DFT results

Ba2Sr2SiGeS8 (space group No. 6) / ωB97X / calculated minimum direct band gap: 8.643 eV
GeAsS3 (space group No. 12) / DFT (LDA) / calculated minimum direct band gap: 1.447 eV
Li3AcAs2 (space group No. 164) / hybrid DFT (HSE06) / calculated minimum direct band gap: 1.482 eV / directionally averaged hole effective mass (harmonic mean): 0.354 mₑ
Zn3Hg2S4Te (space group No. 44), -0.8% biaxial strain parallel to (001) / hybrid DFT (HSE06) / calculated minimum direct band gap: 0.818 eV
PbAg2C2O6 (space group No. 147) / DSH / calculated minimum direct band gap: 5.719 eV
O (space group No. 12), at a pressure of 1.5 GPa / TASK / calculated minimum direct band gap: 1.440 eV
InAlS2 (space group No. 46) / hybrid DFT (HSE06) / calculated minimum direct band gap: 1.984 eV
SnO2 (space group No. 227), applied [110]–[001] shear of +1.5% / DFT (r2SCAN) / calculated minimum direct band gap: 2.538 eV [observed: unstrained SnO2 (rutile, P42/mnm): band gap 3.6 eV (direct, low temperature)]
C2H6N4Se2 (space group P21/c) / DFT (LDA) / calculated minimum direct band gap: 1.337 eV
AgSbS16F6 (space group C2/c), at 1 GPa / DD-r2SCANH / calculated minimum direct band gap: 4.338 eV
Ge (space group P43212), +1% biaxial strain in the (001) plane, other dimensions held / hybrid DFT (HSE06) / calculated minimum direct band gap: 0.933 eV / directionally averaged hole effective mass (harmonic mean): 0.303 mₑ [observed: unstrained Ge (phase not stated): hole mass 0.34 m_e (20 to 300 K, average hole mass from electrical measurements)]
PbGe2SeTe2 (space group No. 139) / r2SCAN+rVV10 / calculated minimum direct band gap: 0.556 eV
Ca4P2ClI (space group No. 166) / hybrid DFT (HSE06) / calculated minimum direct band gap: 2.720 eV
Ba2Mg2PBiO (space group Cm) / r2SCAN0 / calculated minimum direct band gap: 2.217 eV
Ag6AsPO8 (space group No. 146) / LC-ωPBE / calculated minimum direct band gap: 7.327 eV
SrCaZnP2 (space group No. 36) / hybrid DFT (HSE06) / calculated minimum direct band gap: 1.878 eV